Computed values

Q: What does r²SCAN+rVV10 give for Y<sub>6</sub>Sb<sub>3</sub>AsSe<sub>2</sub> in C2/m?
A: The mean Bader effective charge Q<sub>B</sub> of Y is 1.74 e, the mean Bader effective charge Q<sub>B</sub> of Sb is -1.80 e, the mean Bader effective charge Q<sub>B</sub> of As is -1.96 e and the mean Bader effective charge Q<sub>B</sub> of Se is -1.55 e.

Task: estimate the r²SCAN+rVV10 result for K<sub>2</sub>VSeS<sub>2</sub> in P-1.
Answer: mean Bader effective charge Q<sub>B</sub> of K 0.83 e, mean Bader effective charge Q<sub>B</sub> of V 1.46 e, mean Bader effective charge Q<sub>B</sub> of Se -1.01 e and mean Bader effective charge Q<sub>B</sub> of S -1.06 e

Task: estimate the r²SCAN+rVV10 result for K<sub>2</sub>CuCl<sub>3</sub> in Pnma.
Answer: mean Bader effective charge Q<sub>B</sub> of K 0.85 e, mean Bader effective charge Q<sub>B</sub> of Cu 0.60 e and mean Bader effective charge Q<sub>B</sub> of Cl -0.76 e

Q: What does r2SCAN meta-GGA give for ScPdIn<sub>2</sub> in I4/mmm?
A: The mean Bader effective charge Q<sub>B</sub> of Sc is 1.51 e, the mean Bader effective charge Q<sub>B</sub> of Pd is -1.03 e and the mean Bader effective charge Q<sub>B</sub> of In is -0.24 e.

Q: What does r²SCAN+rVV10 give for Sr<sub>2</sub>LaYSe<sub>4</sub> in P2/m?
A: The mean Bader effective charge Q<sub>B</sub> of Sr is 1.42 e, the mean Bader effective charge Q<sub>B</sub> of La is 1.60 e, the mean Bader effective charge Q<sub>B</sub> of Y is 1.79 e and the mean Bader effective charge Q<sub>B</sub> of Se is -1.55 e.

Task: estimate the r2SCAN meta-GGA result for La<sub>3</sub>YN<sub>4</sub> in P2/c.
Answer: mean Bader effective charge Q<sub>B</sub> of La 1.80 e, mean Bader effective charge Q<sub>B</sub> of Y 1.98 e and mean Bader effective charge Q<sub>B</sub> of N -1.85 e

Task: estimate the r2SCAN meta-GGA result for Ba<sub>3</sub>Rh<sub>2</sub>WO<sub>9</sub> in P6<sub>3</sub>/mmc.
Answer: mean Bader effective charge Q<sub>B</sub> of Ba 1.62 e, mean Bader effective charge Q<sub>B</sub> of Rh 1.35 e, mean Bader effective charge Q<sub>B</sub> of W 3.05 e and mean Bader effective charge Q<sub>B</sub> of O -1.18 e

Q: What does r2SCAN meta-GGA give for Sc2Mn3Si in C2?
A: The mean Bader effective charge Q<sub>B</sub> of Sc is 1.43 e, the mean Bader effective charge Q<sub>B</sub> of Mn is -0.51 e and the mean Bader effective charge Q<sub>B</sub> of Si is -1.35 e.

Q: What does r2SCAN meta-GGA give for Sr<sub>4</sub>Hf<sub>3</sub>IrO<sub>12</sub> in P-1?
A: The mean Bader effective charge Q<sub>B</sub> of Sr is 1.62 e, the mean Bader effective charge Q<sub>B</sub> of Hf is 2.67 e, the mean Bader effective charge Q<sub>B</sub> of Ir is 1.79 e and the mean Bader effective charge Q<sub>B</sub> of O is -1.36 e.

Task: estimate the r2SCAN meta-GGA result for NiGa<sub>2</sub>S<sub>4</sub> in C2.
Answer: mean Bader effective charge Q<sub>B</sub> of Ni 0.84 e, mean Bader effective charge Q<sub>B</sub> of Ga 1.31 e and mean Bader effective charge Q<sub>B</sub> of S -0.86 e

Q: What does r2SCAN meta-GGA give for Mg<sub>3</sub>IrAg<sub>2</sub> in Cmmm?
A: The mean Bader effective charge Q<sub>B</sub> of Mg is 1.58 e, the mean Bader effective charge Q<sub>B</sub> of Ir is -2.39 e and the mean Bader effective charge Q<sub>B</sub> of Ag is -1.18 e.

Task: estimate the r2SCAN meta-GGA result for K<sub>2</sub>H<sub>2</sub>P<sub>2</sub>O<sub>6</sub>·H<sub>2</sub>O in P2<sub>1</sub>/c.
Answer: mean Bader effective charge Q<sub>B</sub> of K 0.89 e, mean Bader effective charge Q<sub>B</sub> of H 0.64 e, mean Bader effective charge Q<sub>B</sub> of P 3.02 e and mean Bader effective charge Q<sub>B</sub> of O -1.49 e